First-principles data

## AgGaTe2 in I-42d, As substituting for Te, 25% As
TASK results
calculated largest eigenvalue gap in the neighborhood of the Fermi level: 1.048 eV
calculated electronic gap between occupied and empty levels: 0.000 eV
experimental value: undoped AgGaTe2 (chalcopyrite, I-42d): band gap 1.32 eV (300 K)

## barium scandium oxide (Ba2Sc2O5) in Pbam, no. 55, Se atom occupying an O lattice site (site 2 of 3), 1 in 20
N12-SX results
calculated largest eigenvalue gap in the neighborhood of the Fermi level: 3.545 eV
calculated electronic gap between occupied and empty levels: 3.545 eV

## scheelite hafnium germanate, Zn atom occupying a Ge lattice site, 1 in 4
DFT-HSE06 results
calculated largest eigenvalue gap in the neighborhood of the Fermi level: 4.060 eV
calculated electronic gap between occupied and empty levels: 1.532 eV
cell spin magnetic moment: 2 Bohr magnetons
maximum atom-resolved spin moment: 0.684 Bohr magnetons

## K2S2O5 in P21/m, no. 11
vdW-DF-C09 results
calculated largest eigenvalue gap in the neighborhood of the Fermi level: 3.514 eV
calculated electronic gap between occupied and empty levels: 3.514 eV

## AlGa4P2As3 in Imm2, no. 44
HSE12s results
calculated largest eigenvalue gap in the neighborhood of the Fermi level: 1.990 eV
calculated electronic gap between occupied and empty levels: 1.990 eV

## chalcopyrite silver thiogallate in I-42d, no. 122
B3LYP results
calculated largest eigenvalue gap in the neighborhood of the Fermi level: 2.337 eV
calculated electronic gap between occupied and empty levels: 2.337 eV
experimental value: band gap 2.64 eV (chalcopyrite, 298 K, direct)

## indium gallium phosphide (In6GaP7) in P1, no. 1, Se atom occupying a P lattice site (site 2 of 4), 1 in 14
mBEEF results
calculated largest eigenvalue gap in the neighborhood of the Fermi level: 1.000 eV
calculated electronic gap between occupied and empty levels: 0.000 eV

## BaCoF6 in R-3m, neutral F vacancy, 32-atom cell
DFT-r2SCAN results
calculated largest eigenvalue gap in the neighborhood of the Fermi level: 0.570 eV
calculated electronic gap between occupied and empty levels: 0.042 eV

## SrCaHf2O6 in Imm2, neutral H interstitial, 30-atom cell
DFT-HSE06 results
calculated largest eigenvalue gap in the neighborhood of the Fermi level: 5.609 eV
calculated electronic gap between occupied and empty levels: 0.000 eV

## barium titanium manganese oxide (Ba3Ti2MnO9) in P-3m1, no. 164, neutral native O interstitial, 45-atom cell
DFT-PBEsol results
calculated largest eigenvalue gap in the neighborhood of the Fermi level: 1.053 eV
calculated electronic gap between occupied and empty levels: 1.053 eV

## Cs2GeP2 in Ibam, no. 72, Sb atom occupying a Ge lattice site, 1 in 6
PBEsol+D3(BJ) results
calculated largest eigenvalue gap in the neighborhood of the Fermi level: 0.526 eV
calculated electronic gap between occupied and empty levels: 0.083 eV

## Al3InAs2Sb2 in Cmm2, no. 35
DFT-HSE06 results
calculated largest eigenvalue gap in the neighborhood of the Fermi level: 1.160 eV
calculated electronic gap between occupied and empty levels: 1.160 eV

## Li2FeSiO4 in Pmn21, Sb substituting for Fe, 1 in 4
optB88-vdW results
calculated largest eigenvalue gap in the neighborhood of the Fermi level: 1.244 eV
calculated electronic gap between occupied and empty levels: 0.000 eV

## TiC2O6 in P21/c, no. 14, B atom occupying a C lattice site, 25% B
DFT-HSE06 results
calculated largest eigenvalue gap in the neighborhood of the Fermi level: 2.057 eV
calculated electronic gap between occupied and empty levels: 1.961 eV
cell spin magnetic moment: 1 Bohr magnetons
maximum atom-resolved spin moment: 0.348 Bohr magnetons

## barium strontium calcium selenide (Ba2SrCaSe4) in P2/m, no. 10
DFT-HSE06 results
calculated largest eigenvalue gap in the neighborhood of the Fermi level: 2.796 eV
calculated electronic gap between occupied and empty levels: 2.796 eV

## CaGeO3 wollastonite in P-1, Te substituting for Ge (site 2 of 3), 1 in 6
DD-r²SCANH results
calculated largest eigenvalue gap in the neighborhood of the Fermi level: 6.128 eV
calculated electronic gap between occupied and empty levels: 6.128 eV